When Pca21 Hf0.5Zr0.5O2 with N replacing 1.56% of the anions and F replacing 1.56% of the anions (fully relaxed Hf16Zr16O62NF supercell, one special quasi-random structure) is calculated with r²SCAN+rVV10, the mean N charge state from Bader partitioning, positive for electron loss is -1.70 e.